{"formula": "SnSiGe2O8", "sg": "P-1", "xc": "DFT-PBE", "electron effective mass [m₀]": 0.24}